Computed values

Crystal; Space group; Method; Remark; Result
orthorhombic Sr3As4; Fdd2; r2SCAN+rVV10; -; magnetization M 0.00 Bohr magnetons per atom
NaCu4Te3; P-6m2; r²SCAN; -; V/N 22.1 A^3/atom
monoclinic LiBeBH6; Cc; GGA-PBE; -; magnetization M 0.00 Bohr magnetons per atom
tetragonal MnCoCsO4; I-4; GGA-PBE; -; "largest atom-resolved magnetic moment 2.21 μ_B; μ_0M_s 0.09 T; spin polarization ratio at the Fermi energy (absolute value) 100 %"
Ho2Cr2C3; C2/m; GGA-PBE; -; "shear modulus G 69.8 GPa; tensile modulus 183 GPa"
CrAsO3; Pnma; r2SCAN+rVV10; -; "largest atom-resolved magnetic moment 2.42 μ_B; μ_0M_s 0.00 T; energy change from FM to the most stable non-FM ordering -5 meV per magnetic atom"
hexagonal Ni3Co5; P63/mmc; r²SCAN; -; magnetization M 1.43 Bohr magnetons per atom
hexagonal FeScGe; P-62m; r²SCAN; -; bulk modulus K 111 GPa
orthorhombic ThScS3; Cmcm; r²SCAN; -; "crystal density 5.77 g/cm³; decomposition energy (negative if stable) 17 meV per atom; E_coh 6.01 eV atom⁻¹; DOS at EF 0.29 per eV per atom"
BaDy2CoO5; Immm; GGA-PBE; 4f moments left out; "largest atom-resolved magnetic moment 1.97 μ_B; μ_0M_s 0.00 T; spin polarization ratio at the Fermi energy (absolute value) 0.0 %; energy change from FM to the most stable non-FM ordering -5 meV per magnetic atom"
cubic Ti2AcNaO6; Fm-3m; r²SCAN; -; V/N 11.9 A^3/atom
rhombohedral Li2Fe2S2O8F3; R3; r2SCAN+U; the magnetic order is undecided; magnetization M 0.06 Bohr magnetons per atom